Computed values

amorphous HfO2 surface at a coverage of 6.7 F atoms per nm², C atom (bonded to 3 H and Si; one of 6 alike) of intact adsorbed SiMe3(NHSiMe3), θ = 0.84 nm⁻²; PBEsol ΔSCF on r²SCAN+rVV10 geometries (remark: not checked against measurements; one small patch, and a learned potential made the glass; the surface is metastable, as it has a lower form); core-level C 1s binding-energy shift (relative to C bonded to 3 H and Si in gaseous SiMe3(NHSiMe3)) 0.20 eV
α-cristobalite SiO2(101) with 4.9 single silanols per nm², C atom (in a molecule with no bond to the surface; bonded to H, 2 C and Hf; one of 8 alike) of intact adsorbed Hf(MeCp)2Me(OMe), coverage 0.61 per nm²; r²SCAN ΔSCF on r²SCAN+rVV10 geometries (remark: not checked against measurements); core-level C 1s binding-energy shift (relative to C bonded to H, 2 C and Hf in gaseous Hf(MeCp)2Me(OMe), a mean over 8 such atoms) 0.18 eV; initial-state part of the C 1s shift (relative to C bonded to H, 2 C and Hf in gaseous Hf(MeCp)2Me(OMe), a mean over 8 such atoms) 0.66 eV; final-state (screening) part of the C 1s shift (relative to C bonded to H, 2 C and Hf in gaseous Hf(MeCp)2Me(OMe), a mean over 8 such atoms) -0.48 eV